DFT results

DFT-r2SCAN predicts that a (011) slab of AlNbO4 (P2/c, monoclinic) (top layer O, then Al) has an outer atoms move out from slab middle (O) of -0.01 Å.

DFT-HSE06 predicts that P_S in BiRhS (P213, cubic) has a transition level above valence band (0/-1) of 0.00 eV and a transition level below conduction band (0/-1) of 0.94 eV.